Simulation summary

La6InSn3 (Pmm2)
functional: HSE06
remark: doubtful: it relaxed to a cell whose proportions differ from the given one's by over 8%
ΔEf: -0.74 eV per atom

Rb2NaTlI4 (P2/m)
functional: PBEsol
ΔEf: -1.34 eV per atom

NiAl2 (Cmmm)
functional: LAK
remark: doubtful: it includes the strain energy of another functional's geometry
ΔEf: -0.32 eV per atom

tetragonal W2IrRu (P4/mmm, No. 123)
functional: optB88-vdW
ΔEf: -0.12 eV per atom

orthorhombic InAsO4 (Cmcm, No. 63)
functional: MS-PBEl
ΔEf: -1.34 eV per atom
experiment: InAsO4 (phase not stated): formation enthalpy -233.8 kcal/mol (298 K)

tetragonal Li2GaF5 (P4/mmm, No. 123)
functional: PET-MAD-S 1.6 (machine-learned potential)
ΔEf: -2.73 eV per atom

tetragonal PbMg4SeTe4 (I4/mmm, No. 139)
functional: HSE06
ΔEf: -0.89 eV per atom

NaIn2GaI4 (P2/m)
functional: TM
ΔEf: -0.70 eV per atom

tetragonal NbIr2Cu (P4/mmm, No. 123)
functional: PET-OMat-S (machine-learned potential)
ΔEf: -0.31 eV per atom

orthorhombic BeZn4S4Se (Imm2, No. 44)
functional: r2SCAN
ΔEf: -0.98 eV per atom

LuZrF6 (Fm-3m)
functional: SCAN
remark: doubtful: it includes the strain energy of another functional's geometry
ΔEf: -3.90 eV per atom

tetragonal ordered GeS0.75Se0.25 (P4/mmm, No. 123)
functional: PBEsol
ΔEf: -0.25 eV per atom